Computed values

Compound & Symmetry & Functional & Atomic volume predicted by a machine-learning interatomic potential [Å³ per atom] & MLIP formation energy [eV atom⁻¹] & Energy above competing phases from a machine-learned potential [meV/atom] \\
\hline
K₂LiOI & P4₂/mnm & the learned potential PET-MAD, at its own relaxed structure and not DFT's & 27.19 & -1.541 & 152 \\
Cs₃CuF₅ & C2/c & the learned potential PET-MAD, at its own relaxed structure and not DFT's & 23.02 & -2.473 & 69 \\